Simulation summary

Compound & Symmetry & System & Functional & Density of electronic states g(E) within roughly 0.4 eV on either side of the Fermi level [states/eV per atom] \\
\hline
HfZrTa2Se8 & P2/m & - & rev-vdW-DF2 & 0.404 \\
klockmannite copper(II) selenide & - & ε_[0001] = -1%, uniaxial & PBE+D4 & 0.343 \\
HfWSn$_2$O$_8$ & Pmmm & - & PBEsol & 0.282 \\
palladium silicide & Pnnm & - & r²SCAN & 0.409 \\